Simulation summary

We ran HSE on Sc replacing Hf in m-HfO₂ (net charge +1, spin quantum number 1, approx. C1 local symmetry) (remark: a lower, rearranged state exists) and found that its combined contribution of all hafnium atoms to the net spin magnetisation is -0.06 electrons, its combined contribution of all oxygen atoms to the net spin magnetisation is 2.07 electrons and its combined contribution of all scandium atoms to the net spin magnetisation is -0.02 electrons.

We ran PBEsol on HSE06 geometries on S on O's site in HfZrO4 (Pc) (polar orthorhombic phase, Hf and Zr in alternate (001) planes, charge +3, spin 1/2, on the O site with 2 Hf and 1 Zr at a mean 2.11 Å, about C1 symmetry) (remark: this charge is never the stable one) and found that its combined contribution of all hafnium atoms to the net spin magnetisation is 0.09 electrons, its combined contribution of all oxygen atoms to the net spin magnetisation is 0.47 electrons, its combined contribution of all sulfur atoms to the net spin magnetisation is 0.42 electrons and its combined contribution of all zirconium atoms to the net spin magnetisation is 0.02 electrons.